First-principles data

formula, theory, result
BaTe3 (100)/AlP (110) heterojunction, r2SCAN+rVV10 with HSE06 band edges, band offset VBM(BaTe3) − VBM(AlP) 0.51 eV; band offset CBM(BaTe3) − CBM(AlP) -0.37 eV
ZnPdF6 (01-12)/YScO3 (110) heterojunction, r2SCAN+rVV10 with HSE06 band edges, band offset VBM(ZnPdF6) − VBM(YScO3) -2.15 eV; band offset CBM(ZnPdF6) − CBM(YScO3) -4.55 eV
RuSi (100)/CaSe (100) heterojunction, r2SCAN+rVV10 with HSE06 band edges, band offset VBM(RuSi) − VBM(CaSe) 1.07 eV; band offset CBM(RuSi) − CBM(CaSe) -1.08 eV
R3m GeTe(11-20) on I-42m Cu2ZnGeSe4(101), r2SCAN+rVV10 with HSE06 band edges, band offset VBM(GeTe) − VBM(Cu2ZnGeSe4) 0.50 eV; band offset CBM(GeTe) − CBM(Cu2ZnGeSe4) 0.41 eV